Simulation summary

[r2SCAN meta-GGA] MgZn2O3 (P3m1): lattice constant a = 3.250 Å, lattice constant c = 15.49 Å
[r2SCAN meta-GGA] orthorhombic Al2VO5 (Cmcm): lattice constant a = 3.543 Å, lattice constant b = 9.327 Å, lattice constant c = 9.712 Å, density = 3.827 g/cm³, mean distance to the nearest neighbour = 1.827 Å, shortest distance between two atoms = 1.802 Å
[DFT (PBEsol)] tetragonal Ir4Co (I4/m): lattice constant a = 5.958 Å, lattice constant c = 3.765 Å, density = 20.57 g/cm³, mean distance to the nearest neighbour = 2.646 Å, shortest distance between two atoms = 2.643 Å
[r²SCAN+D3(BJ)] 1T-platinum(IV) selenide (P-3m1), Sb_Pt defect, site fraction 1/9: lattice constant a = 3.729 Å, lattice constant c = 5.421 Å, mean distance from the doped site to its 6 nearest neighbours = 2.680 Å, change in volume per atom = 3.527 %
[r2SCAN meta-GGA] trigonal InAl4BAs6 (P3m1), Ti_In defect, site fraction 1/4: lattice constant a = 3.951 Å, lattice constant c = 19.63 Å, mean distance from the doped site to its 4 nearest neighbours = 2.466 Å, change in volume per atom = -0.933 %
[r²SCAN+D3(BJ)] trigonal H2P2ZrO6 (P-3): lattice constant a = 5.428 Å, density = 3.051 g/cm³, mean distance to the nearest neighbour = 1.525 Å [observed: a = 5.418, c = 5.579 Å (α, powder diffraction)]
[r2SCAN meta-GGA] In6Se3S2 (C2/m): lattice constant a = 6.947 Å, lattice constant b = 4.011 Å, lattice constant c = 20.50 Å
[DFT (PBEsol)] rhombohedral Pd2Ni5 (R-3m): lattice constant a = 2.579 Å, lattice constant c = 43.00 Å
[r2SCAN meta-GGA] monoclinic Ni4ZnAl (C2/m): lattice constant a = 8.395 Å, lattice constant b = 2.597 Å, lattice constant c = 6.756 Å, density = 8.056 g/cm³, mean distance to the nearest neighbour = 2.475 Å, β of the conventional cell = 113.7 °
[r2SCAN meta-GGA] trigonal Hf3VC2As2 (P3m1): lattice constant a = 3.358 Å, lattice constant c = 12.10 Å
[r2SCAN meta-GGA] AuIn (P63/mmc): lattice constant a = 4.283 Å, lattice constant c = 5.630 Å
[r2SCAN meta-GGA] orthorhombic Ga6NP5 (C222): lattice constant a = 5.304 Å, lattice constant b = 15.81 Å, lattice constant c = 5.295 Å
[HSE06 hybrid DFT] thortveitite-type scandium pyrosilicate, Re_Sc defect, site fraction 1/8: lattice constant a = 6.485 Å, lattice constant b = 8.483 Å, lattice constant c = 4.697 Å, mean distance from the doped site to its 6 nearest neighbours = 2.103 Å, change in volume per atom = -0.108 %
[HSE06 hybrid DFT] tetragonal K2O (dipotassium monoxide) (P42/mnm): lattice constant a = 6.092 Å, lattice constant c = 4.196 Å, density = 2.009 g/cm³, mean distance to the nearest neighbour = 2.656 Å, mean distance from K to its 3 nearest neighbours = 2.664 Å [observed: K2O (Fm-3m): density = 2.3 g/cm³ (298 K)]
[DFT (PBEsol)] tetragonal VTl2F4 (I4/mmm): lattice constant a = 4.044 Å, lattice constant c = 14.31 Å, density = 7.598 g/cm³, mean distance to the nearest neighbour = 2.258 Å, mean distance from V to its 6 nearest neighbours = 2.021 Å
[rVV10] monoclinic In2HfSe3 (P21/m), Zn_In defect (6-fold site), site fraction 1/8: lattice constant a = 7.970 Å, lattice constant b = 3.910 Å, lattice constant c = 10.75 Å, mean distance from the doped site to its 6 nearest neighbours = 3.158 Å, change in volume per atom = -2.140 %
[r2SCAN meta-GGA] orthorhombic ScIrGa (Pnma): lattice constant a = 6.361 Å, lattice constant b = 4.268 Å, lattice constant c = 7.490 Å, density = 10.03 g/cm³, mean distance to the nearest neighbour = 2.568 Å, shortest distance between two atoms = 2.507 Å
[r²SCAN+rVV10] monoclinic Sn4Ge4S3Se5 (Pm), Sb_Se defect (site 4 of 5), site fraction 1/10: lattice constant a = 8.986 Å, lattice constant b = 3.902 Å, lattice constant c = 11.17 Å, mean distance from the doped site to its 3 nearest neighbours = 2.893 Å, change in volume per atom = 0.041 %
[r2SCAN meta-GGA] orthorhombic In5P2As3 (F222), Sn_As defect (site 2 of 2), site fraction 1/9: lattice constant a = 6.025 Å, lattice constant b = 6.030 Å, lattice constant c = 30.62 Å, mean distance from the doped site to its 4 nearest neighbours = 2.759 Å, change in volume per atom = 1.611 %
[r2SCAN meta-GGA] B8 aluminium arsenide, S_As defect, site fraction 1/18: lattice constant a = 3.741 Å, lattice constant c = 5.935 Å, mean distance from the doped site to its 6 nearest neighbours = 2.646 Å, change in volume per atom = -0.501 %
[r2SCAN meta-GGA] TiNi2Al (P63/mmc), Zn substituting for Al, 1 in 8: lattice constant a = 3.990 Å, lattice constant c = 7.569 Å, mean distance from the doped site to its 6 nearest neighbours = 2.407 Å, change in volume per atom = -0.095 %
[r2SCAN meta-GGA] monoclinic PbS (lead monosulfide) (P21/m), Al_Pb defect (6-fold site), site fraction 1/16: lattice constant a = 6.023 Å, lattice constant b = 4.115 Å, lattice constant c = 9.864 Å, mean distance from the doped site to its 6 nearest neighbours = 2.627 Å, change in volume per atom = 0.783 %
[r2SCAN meta-GGA] orthorhombic Ti3Nb3Al10 (Cmmm): lattice constant a = 7.832 Å, lattice constant b = 16.65 Å, lattice constant c = 3.912 Å
[r2SCAN meta-GGA] monoclinic YPt3P (Pm), S_P defect, site fraction 1/6: lattice constant a = 3.976 Å, lattice constant b = 3.981 Å, lattice constant c = 5.493 Å, mean distance from the doped site to its 5 nearest neighbours = 2.425 Å, change in volume per atom = 0.234 %